{"formula": "Mo12Ir2PtAl", "sg": "Pmm2, orthorhombic", "xc": "r²SCAN+D3(BJ)-ATM+SOC", "density of states N(E) averaged over approximately EF ± 0.4 eV [states/eV per atom]": 0.844}
{"formula": "alpha-MoB2", "sg": "P6/mmm", "xc": "MS1", "density of states N(E) averaged over approximately EF ± 0.4 eV [states/eV per atom]": 0.478}
{"formula": "Y2PtZn5", "sg": "P2_1/m, monoclinic", "case": "neutral Pt-on-Zn antisite (PtZn) (9-fold site), simulation box of 32 atoms", "xc": "PBEsol", "density of states N(E) averaged over approximately EF ± 0.4 eV [states/eV per atom]": 0.495}
{"formula": "ZrTiN", "sg": "C2/m, monoclinic", "case": "neutral Zr vacancy defect (VZr), simulation box of 36 atoms", "xc": "vdW-DF2", "density of states N(E) averaged over approximately EF ± 0.4 eV [states/eV per atom]": 0.801}
{"formula": "BaPdN", "sg": "P4_2/mmc, tetragonal", "xc": "rev-vdW-DF2", "density of states N(E) averaged over approximately EF ± 0.4 eV [states/eV per atom]": 0.438}
{"formula": "Ru3Ag2Cu2", "sg": "P-1", "xc": "PBEsol", "density of states N(E) averaged over approximately EF ± 0.4 eV [states/eV per atom]": 0.899}
{"formula": "Y2IrNi3Ga4", "sg": "P-4m2", "case": "neutral Ga vacancy (site 3 of 3), 30-atom cell", "xc": "LDA", "density of states N(E) averaged over approximately EF ± 0.4 eV [states/eV per atom]": 0.634}
{"formula": "RuCu2Al6", "sg": "P-3m1, trigonal", "case": "Ag dopant on a Cu site (AgCu), 1 out of 8", "xc": "WC", "density of states N(E) averaged over approximately EF ± 0.4 eV [states/eV per atom]": 0.379}
{"formula": "Ti2Sn3Se10", "sg": "P-1, triclinic", "case": "Te dopant on a Se site (TeSe) (site 2 of 5), 1 out of 20", "xc": "LDA", "density of states N(E) averaged over approximately EF ± 0.4 eV [states/eV per atom]": 0.402}
{"formula": "MoCrC2", "sg": "P-3m1", "xc": "LDA", "density of states N(E) averaged over approximately EF ± 0.4 eV [states/eV per atom]": 0.502}
{"formula": "La3Ga3Al8", "sg": "Immm, orthorhombic", "case": "Ge dopant on a Ga site (GeGa) (12-fold site), 1 out of 9", "xc": "HSE06", "density of states N(E) averaged over approximately EF ± 0.4 eV [states/eV per atom]": 0.301}
{"formula": "Sb6S2Se2Te5", "sg": "P-1, triclinic", "case": "neutral Se-on-Sb antisite (SeSb) (next to 1 S), simulation box of 30 atoms", "xc": "HISS", "density of states N(E) averaged over approximately EF ± 0.4 eV [states/eV per atom]": 0.116}